At the r2SCAN level, orthorhombic VWMo6 in Cmmm shows an E_f of -0.06 eV per atom. At the r2SCAN level, Pu3HfO7 in Cmcm shows an E_f of -3.61 eV per atom. According to r2SCAN+rVV10, monoclinic Ag3Sn2GeTe6 in C2/m has an E_f of -0.15 eV per atom. According to r2SCAN, orthorhombic Y2Pt2Cu in Immm has an E_f of -1.02 eV per atom. According to r2SCAN, rhombohedral Au2SbTe in R-3m has an E_f of -0.03 eV per atom. At the r2SCAN level, monoclinic Sr2CmRuO6 in P21/c shows an E_f of -2.63 eV per atom. At the r2SCAN level, Zr2AuGa2 in P4/mbm shows an E_f of -0.69 eV per atom. At the r2SCAN level, tetragonal Cr3Ni12Al in P4/mmm shows an E_f of -0.09 eV per atom. At the r2SCAN level, tetragonal HfZrNbPd in P4mm shows an E_f of -0.34 eV per atom. At the r2SCAN level, triclinic CaZrGeO5 in P-1 shows an E_f of -2.98 eV per atom. According to r2SCAN+rVV10, cubic Ba12In3O4 in Im-3 has an E_f of -1.41 eV per atom. According to r2SCAN+rVV10, γ-NaAsSe2 has an E_f of -0.64 eV per atom. According to r2SCAN+rVV10, monoclinic C6H10GdN3O11P2 in C2/c has an E_f of -1.04 eV per atom. According to r2SCAN, orthorhombic BaCu4Te3 in Cmcm has an E_f of -0.56 eV per atom. At the r2SCAN+rVV10 level, tetragonal ZnV2Te4 in I41/amd shows an E_f of -0.51 eV per atom. According to r2SCAN, tetragonal Cr3NiRh12 in P4/mmm has an E_f of -0.11 eV per atom.